DFT results

| Compound | Symmetry | System | Theory | Remark | Energy of substitution [eV] |
|---|---|---|---|---|---|
| ScZr4N4 | I4/m | Y substituting for Sc, 1 in 4 | SevenNet-0 (machine-learned potential) | - | 0.55 |
| Ta4TiC5 | R-3m | V substituting for Ta (site 2 of 2), 1 in 16 | N12 | doubtful: it includes the strain energy of another functional's geometry | 0.62 |
| monoclinic In7GaAs6Sb2 | Pm | Sn substitutional on In (site 6 of 7), 1 out of 14 | vdW-DF2 | doubtful: it includes the strain energy of another functional's geometry | 0.45 |
| tetragonal La5AlSe8 | I-4 | P substitutional on Se (site 1 of 2), 1 out of 16 | DFT (PBEsol) | doubtful | 1.15 |